Computed values

Calculations on ScZnAlO₄ (R3m, #160) with rigid-ion Morse (force field) yield a lowest optical phonon at the zone centre (negative if imaginary) of 129.9 cm⁻¹.